r2SCAN+rVV10 gives a Se dopant on a Si site (Se_Si) in chalcopyrite CdSiP2 (1-in-8 replacement) a substitutional energy of 3.2 eV.
r2SCAN+D3(BJ) predicts that Ga2AlInTeSeS2 in Cm has an electron band mass of 0.19 m_e.